DFT results

Q: What does DFT-r2SCAN give for CoSi4(112) surface [I4/mmm, tetragonal] (spin polarization neglected)?
A: The γ_surf is 1.28 J m-2.

Task: estimate the DFT-r2SCAN result for Mg2Rh3Al [Cmmm].
Answer: density ρ 7.52 g/cm^3, energy above the convex hull of competing phases 2 meV/atom, cohesive energy (E_coh) 4.64 eV/atom and density of states at the Fermi level 0.35 per eV per atom